1. C16H36Ag2N8O8 [P-1]: r2SCAN+rVV10 incompressibility 18 GPa